N-decorated O vacancy near the SiO2/Si(001) interface in model 3, in the amorphous SiO2, 1.8 Å away from interface 1 by r²SCAN (remark: one site in one model; includes a wider rearrangement of the stack; the defect moves or rebonds away from this site; its depth differs with its charge; the same calculation in HSE06 missed its lab check) → transition level above valence band of Si (+1/0) 0.21 eV